Simulation summary

compound & symmetry & system & functional & result & lab value \\
\hline
2H-GaP & - & applied [1-100]–[0001] shear of +3% & EV93 & directionally averaged hole effective mass (harmonic mean) 0.333 mₑ & unstrained GaP (F-43m): hole mass 0.67 m_e (300 K) \\
rhombohedral indium aluminum antimonide (In4Al3Sb7) & R3m, No. 160 & R3m site ordering, fraction of unlike pairs = 14% & PET-OMat-S (machine-learned potential) & relative energy vs. the R3m ordering with 29% heteroatomic pairs 0.328 meV per atom & - \\